{"compound": "Nb1 Pd4 Pt4", "space_group": "I4/mmm, tetragonal", "method": "r²SCAN", "closest Pt–Pt contact distance [Å]": 2.72, "shortest Nb–Pd bond length [Å]": 2.75}
{"compound": "K3 Li1 Np2 S6", "space_group": "C2/m, monoclinic", "method": "r²SCAN+rVV10", "shortest Np–S bond length [Å]": 2.71, "shortest Li–S bond length [Å]": 2.81, "shortest K–S bond length [Å]": 3.11}
{"compound": "B4 Ce1 Mo3 O12", "space_group": "R32, rhombohedral", "method": "r²SCAN+U", "shortest B–O bond length [Å]": 1.37, "shortest Mo–O bond length [Å]": 2.10, "shortest Ce–O bond length [Å]": 2.46}
{"compound": "Al2 Ge2 Sr1", "space_group": "Pnma, orthorhombic", "method": "r²SCAN", "shortest Al–Ge bond length [Å]": 2.51, "shortest Sr–Ge bond length [Å]": 3.21}
{"compound": "Cu2 Mg1 Ti1", "space_group": "P4/mmm, tetragonal", "method": "r²SCAN", "shortest Ti–Cu bond length [Å]": 2.61, "shortest Mg–Cu bond length [Å]": 2.76}
{"compound": "Au4 Ta1", "space_group": "I4/mmm, tetragonal", "method": "r²SCAN", "shortest Ta–Au bond length [Å]": 2.85, "closest Au–Au contact distance [Å]": 2.92}
{"compound": "Pb5S2I6", "space_group": "C2/m", "method": "r²SCAN+rVV10", "shortest Pb–S bond length [Å]": 2.72, "shortest Pb–I bond length [Å]": 3.20}
{"compound": "Cs2Ni3S4", "space_group": "Fmmm", "method": "r²SCAN", "shortest Ni–S bond length [Å]": 2.20, "shortest Cs–S bond length [Å]": 3.49}